| Crystal | Theory | Remark | per-path rate constant for adatom exchange with a surface atom at 25 °C [s⁻¹] | per-path rate constant for adatom exchange with a surface atom at 100 °C [s⁻¹] | per-path rate constant for adatom exchange with a surface atom at 250 °C [s⁻¹] | per-path rate constant for adatom exchange with a surface atom at 400 °C [s⁻¹] |
|---|---|---|---|---|---|---|
| Ge monomer on Cu(110) | transition-state theory on PBEsol with r²SCAN+rVV10's prefactor | the same calculation in r2SCAN+rVV10 missed its lab check on barriers; the prefactor is assumed, and may be tenfold off | 840000 | 1.7e+07 | 5.1e+08 | 3.3e+09 |
| isolated W adatom on Mo(110) with 25% Au in the top layer | transition-state theory on RPBE with r²SCAN+rVV10's prefactor | not checked against measurements; the adatom is metastable, as it's lower once it enters or rearranges the surface; the added element's arrangement is assumed; the prefactor is assumed, and may be tenfold off | 0.037 | 22 | 32000 | 1.8e+06 |
| a single Ru adatom on W(211) | transition-state theory on r²SCAN+rVV10 with PBEsol's prefactor | this method missed its lab check on barriers; the program warned about an electronic state; the slab's magnetism may be an artefact; the prefactor is assumed, and may be tenfold off | 7.8e-22 | 4.3e-15 | 2.1e-07 | 0.0037 |
| isolated Ru adatom on Ta(110) with 25% Cr in the top layer | transition-state theory on r²SCAN+rVV10 with PBEsol's prefactor | not checked against measurements; the program warned about an electronic state; the added element's arrangement is assumed; the prefactor is assumed, and may be tenfold off | 1.3e-09 | 2.3e-05 | 1.7 | 820 |